compound & symmetry & case & functional & remark & result \\
\hline
ZnSc₆Te₂ & P-62m, no. 189 & Y_Sc (12-fold site), 1 in every 18 substituted & r2SCAN & - & density of states within about 0.4 eV of the Fermi level 1.037 states/eV per atom \\
CdHg2SeO6 & P-1 & - & r2SCAN+rVV10 & - & formation energy -0.8 eV per atom \\
Cr₂Zr₃N₅ & C2/m, no. 12 & (100) facet, 8.8 Å thick & HSE06 & - & calculated band gap 0.0 eV \\
Ge₂SbSe₃ & P-1, no. 2 & - & vdW-DF & - & density of states within about 0.4 eV of the Fermi level 0.231 states/eV per atom \\
ZrRb₂Cl₂I₄ & C2/m, no. 12 & (001) facet, 6.4 Å thick & MS0 & doubtful: it includes the strain energy of another functional's geometry & surface energy 0.0 J/m² \\
VMoO5 & P4/n & Ta substituting for Mo, 1 in 4 & HSE06 & - & density of states within about 0.4 eV of the Fermi level 0.118 states/eV per atom; spin polarisation near the Fermi level 100 %; net spin moment of the cell 3 μB; largest spin moment on one atom 0.572 μB \\
Rh₂Ir₃ & I4/mmm, no. 139 & Co_Rh, 1 in every 10 substituted & PBEsol & - & substitution energy 0.2 eV \\
VAsTe & Immm, no. 71 & - & HSE06 & - & largest spin moment on one atom 1.499 μB \\